1. 1T-VSe2 (P-3m1), +1% uniaxial strain along [0001]: rVV10 computed bandgap energy 0.00 eV
2. orthorhombic Ga<sub>3</sub>InPAs<sub>3</sub> (#25): HSE06 hybrid DFT atomic volume 23.6 Å³/atom
3. tetragonal potassium selenate (K<sub>2</sub>SeO<sub>4</sub>) (#139): DFT (PBEsol) min. optical phonon freq. at Γ (imag. as negative) -353.3 cm^-1
4. trigonal Ga<sub>2</sub>InPd<sub>2</sub>Sc (#164): DFT (PBEsol) ΔE<sub>f</sub> -0.65 eV/atom